First-principles data

r2SCAN+SOC run on Hf4Fe3Cu (P4/mmm) finished: spin magnetization = 0.05 T
DFT (r2SCAN) run on monoclinic intermetallic Ta₁₀Nb (C2/m, #12) finished: lowest plasmon excitation energy = 20.20 eV
r2SCAN+SOC run on rhombohedral intermetallic ZrNi₉In₂ (R3̄m, #166) finished: MAE per unit volume = 0.27 MJ/m³, MAE = 0.029 meV per magnetic atom
DFT (r2SCAN) run on Co2Rh3Pt3 (Pmmm) finished: asymmetry parameter η of the Co EFG tensor = 0.17
r2SCAN+SOC run on tetragonal intermetallic Fe₅Co₄ (I4/mmm, #139) finished: MAE per unit volume = 0.41 MJ/m³, MAE = 0.029 meV per magnetic atom, anisotropy field B_a = 0.42 T, hardness parameter κ = 0.29, theoretical limit of the magnetic energy product (BH)_max = 670 kJ/m³
r2SCAN+U shifted to the HSE06 gap run on rhombohedral radium iron oxide (Ra₃Fe₂O₈) (R3̄m, #166) finished: direct-transition absorption coefficient α(589 nm) = 20 per μm
DFT (r2SCAN) run on monoclinic intermetallic Mg₅Au₂ (C2/c, #15), 197Au Mössbauer effect finished: QS(Au) = -1.22 mm/s, zz component of the Au electric-field-gradient tensor in its principal axis system = -11.3 ×10²¹ V/m², asymmetry parameter η of the Au EFG tensor = 0.37
GW (G0W0@r2SCAN) run on YCuO3 (Pbcm) finished: computed VBM–CBM gap = 2.3 eV
DFT (r2SCAN) run on monoclinic sodium calcium bismuth oxide (Na₂Ca₃BiO₆) (C2/m, #12) finished: formation energy relative to the convex hull = 51 meV/atom, E_coh per atom = 4.64 eV/atom, mass per unit volume = 4.79 g/cm3, formation energy with SOC = -2.290 eV/atom
r2SCAN+rVV10 shifted to the HSE06 gap run on TeBr2 (P1) finished: direct-transition absorption coefficient α(589 nm) = 9.6 per μm
r2SCAN+SOC run on triclinic intermetallic CrFe₂Ni₂ (P1̄, #2) finished: orbital magnetic moment of chromium with spins along [1 0.61 0.82] = -0.012 μB, orbital magnetic moment of chromium with spins along [−0.62 1 0.28] = -0.008 μB
DFT (r2SCAN) run on thermessaite (K₂Al(SO₄)F₃), T = 300 K finished: frequency at which the normalised accumulated lattice thermal conductivity for 100 nm crystallites reaches 50% = 94 cm-1
r2SCAN+SOC run on tetragonal intermetallic MgNi₉Al₂ (P4/mmm, #123) finished: MAE per unit volume = 0.024 MJ/m³, MAE = 0.0022 meV per magnetic atom
r2SCAN+SOC run on tetragonal intermetallic HfGa₂ (I4₁/amd, #141) (remark: The undoped crystal's own electrons and holes change the coefficient by 10 μV/K or more up to 10²¹ per cm³ at 300 K, up to 10²¹ at 600 K and up to 10²¹ at 900 K, and the second set's often at heavier doping and lower temperature too. Those values hang on the overlap, and on giving electrons and holes the same relaxation time. HSE06 gives these bands no gap) finished: intrinsic Seebeck coefficient along the a axis at 300 K = 5 uV/K, undoped thermopower at 300 K with ∇T along c = 0 uV/K, undoped thermopower at 600 K with ∇T along c = 0 uV/K
DFT (r2SCAN) run on orthorhombic yttrium iridium germanide (YIrGe) (Pnma, #62) finished: zz component of the Ir electric-field-gradient tensor in its principal axis system = 13.6 ×10²¹ V/m², asymmetry parameter η of the Ir EFG tensor = 0.88, absolute value of the nuclear quadrupole coupling constant of iridium = 269 MHz, highest NQR transition frequency for Ir = 151 MHz
DFT (r2SCAN) run on tetragonal yttrium platinum germanide (YPt₂Ge₂) (P4/nmm, #129) finished: lowest plasmon excitation energy = 16.73 eV
DFT (r2SCAN) run on rhombohedral magnesium boride (Mg₂B) (R3̄m, #166) finished: Bader partial charge averaged over Mg sites = 0.55 e
hybrid DFT (HSE06) run on rhombohedral potassium barium zinc fluoride (KBa₂Zn₃F₁₂) (R3̄m, #166) finished: computed VBM–CBM gap = 0.2 eV
DFT (r2SCAN) run on orthorhombic intermetallic W₂RhIr (Pmmm, #47) finished: zz component of the Ir electric-field-gradient tensor in its principal axis system = -6.65 ×10²¹ V/m², asymmetry parameter η of the Ir EFG tensor = 0.39
r2SCAN+rVV10 run on hexagonal europium gold antimonide (EuAuSb) (P6₃/mmc, #194), 197Au Mössbauer effect finished: QS(Au) = 3.66 mm/s, zz component of the Au electric-field-gradient tensor in its principal axis system = 34.5 ×10²¹ V/m², asymmetry parameter η of the Au EFG tensor = 0.00
hybrid DFT (HSE06) run on trigonal Ge₃TeSe₂ (P3m1, #156), Tb at the Ge position, Wyckoff position 1a (0, 0, 0) (remark: further charges may be stable; 4f levels left out) finished: trap level E_t − E_v (+/-) = 0.62 eV, trap depth E_c − E_t (+/-) = 0.07 eV
DFT (r2SCAN) run on triclinic bismuth nickel chromium oxide (BiNiCrO₅) (P1̄, #2) finished: Curie point = 100 K, quadratic spin-wave dispersion coefficient = 255 meV Å², micromagnetic exchange constant = 0.98 pJ/m
r2SCAN+SOC run on Fe4Ni15Ir (P4/mmm) finished: MAE per unit volume = -3.13 MJ/m³, MAE = -0.23 meV per magnetic atom
DFT (r2SCAN) run on tetragonal intermetallic Hf₂TaFe (P4/mmm, #123) finished: magnon bandwidth = 353 meV
DFT (r2SCAN) run on orthorhombic intermetallic LaIrIn₃ (Pnma, #62), 193Ir Mössbauer effect finished: QS(Ir) = 0.58 mm/s, zz component of the Ir electric-field-gradient tensor in its principal axis system = 3.77 ×10²¹ V/m², asymmetry parameter η of the Ir EFG tensor = 0.05
r2SCAN with HSE06 band edges run on rhombohedral bismuth scandium oxide (Bi₃ScO₆) (R3̄, #148), Bi-on-Sc antisite, Wyck. 3a, frac. coords. 0 0 0, most defect-favoring growth limit (remark: further charges may be stable) finished: energy of formation for net charge +1 with the electron chemical potential at the VBM = -0.21 eV, energy of formation for net charge 0 with the electron chemical potential at the VBM = 0.90 eV
DFT (r2SCAN) run on tetragonal intermetallic AgAuSn₄ (I4̄m2, #119) finished: zz component of the Ag electric-field-gradient tensor in its principal axis system = -1.88 ×10²¹ V/m², zz component of the Au electric-field-gradient tensor in its principal axis system = -7.37 ×10²¹ V/m², asymmetry parameter η of the Au EFG tensor = 0.00, absolute value of the nuclear quadrupole coupling constant of gold = 97.5 MHz, highest NQR transition frequency for Au = 48.7 MHz
r2SCAN+rVV10 run on luzonite-type In3GaAs4 (P-43m), neutral Ga vacancy, Ga-rich (remark: ends as As on Ga's site beside a vacancy of As) finished: defect formation energy = 3.0 eV
r2SCAN+rVV10 run on monoclinic Gd(NO₃)(OH)₂ (P2₁, #4) finished: root-mean-square displacement of Gd along one axis at 298 K = 0.076 angstrom, root-mean-square displacement of N along one axis at 298 K = 0.099 angstrom, root-mean-square displacement of H along one axis at 298 K = 0.160 angstrom, root-mean-square displacement of O along one axis at 298 K = 0.111 angstrom
DFT (r2SCAN) run on Pd3Pt7 (C2/m) finished: elastic tensor component C46 = -1.4 GPa
r2SCAN+SOC run on monoclinic palladium chromium telluride (Pd₂CrTe₆) (C2/m, #12) finished: orbital magnetic moment of chromium with spins along [1 0 0.39] = 0.023 μB
r2SCAN+SOC run on Cr2NiPd6 (Fmmm) finished: orbital magnetic moment of chromium with spins along the b axis = 0.006 μB, local orbital moment on Cr for spin quantisation along the c axis = 0.025 μB